Compound & System & Functional & Remark & Result \\
\hline
a free-standing (-101) film of 8 cation layers cut from monoclinic (P21/c) Hf0.5Zr0.5O2 & Hf and Zr in alternate planes, in-plane lattice relaxed, with areas as cut, bare & r2SCAN+rVV10 & not checked against measurements & effective coordination number in cation layer 1 from the surface, averaged over both faces 4.8; effective coordination number in cation layer 2 from the surface, averaged over both faces 6.8; effective coordination number in cation layer 3 from the surface, averaged over both faces 6.9; effective coordination number in cation layer 4 from the surface, averaged over both faces 6.8 \\
unsupported 6-cation-layer (001) slab cleaved from ferroelectric o-HfO$_2$ (Pca21) & polar axis: c, positive face: 2 F⁻ added per cell, negative face: 2 × (O → F) per cell, cell area: 26 Å², face labels: by as-cut polarization & r2SCAN+rVV10 & not checked against measurements; the film left that phase as it relaxed, and what it became depends on the search & cation layer 1 effective coordination number (layers numbered from the +P face) 6.0; cation layer 2 effective coordination number (layers numbered from the +P face) 6.7; cation layer 3 effective coordination number (layers numbered from the +P face) 6.8; cation layer 4 effective coordination number (layers numbered from the +P face) 6.8; cation layer 5 effective coordination number (layers numbered from the +P face) 6.7; cation layer 6 effective coordination number (layers numbered from the +P face) 6.0 \\
unsupported 6-cation-layer (100) slab cleaved from ferroelectric o-ZrO$_2$ (Pca21) & polarization axis c, lattice free to relax in plane, areas based on the as-cleaved geometry, adsorbate-free & r2SCAN+rVV10 & not checked against measurements; the film left that phase as it relaxed, and what it became depends on the search & effective coordination number in cation layer 1 from the surface, averaged over both faces 5.1; effective coordination number in cation layer 2 from the surface, averaged over both faces 6.2; effective coordination number in cation layer 3 from the surface, averaged over both faces 6.6 \\